DFT results

r2SCAN predicts that BaNiAuP (space group #129) has an interband ε2 (3 eV) of 5.7 and an interband ε2 (5 eV) of 6.1.
r²SCAN+rVV10 gives Si(NH₂)₂F₂ (space group #12) a field gradient Vzz (Si) of 2.03 ×10²¹ V/m², a field gradient's asymmetry (Si) of 0.08, a field gradient Vzz (N) of -4.07 ×10²¹ V/m², a field gradient's asymmetry (N) of 0.68, a quadrupole coupling size (N) of 2.01 MHz and a highest NQR line (N) of 1.85 MHz.